DFT results

| Compound | Case | Functional | Remark | E_v of the slab's upper half relative to E_vac [eV] | Conduction band minimum of the slab's upper half relative to vacuum [eV] |
|---|---|---|---|---|---|
| initially bare 4H-SiC(112̄0) after adsorption of 3.7 Cl per nm² | 1.07 nm² cell | r2SCAN+rVV10 | this method missed its lab check on level shifts | -6.18 | -5.24 |
| structurally rearranged, initially clean (001) face of monoclinic ZrO₂ with 11.2 oxygen atoms per square nanometer each replaced by 2 F | 1.07 nm² cell | r2SCAN+rVV10 | a rebuilt layer, which a real surface needn't reach | -8.03 | -3.49 |
| bare anatase TiO₂(001) after bromine-for-oxygen substitution (3.1 O nm⁻² replaced, Br:O exchange ratio 2:1) | 1.28 nm² cell | r2SCAN+rVV10 | a rebuilt layer, which a real surface needn't reach; the starting surface has a lower form | -7.56 | -5.64 |
| GaN(101̄0), initially unterminated, after 3.0 N/nm² were exchanged for 3 F each | 0.99 nm² cell | r2SCAN+rVV10 | - | -9.04 | -6.06 |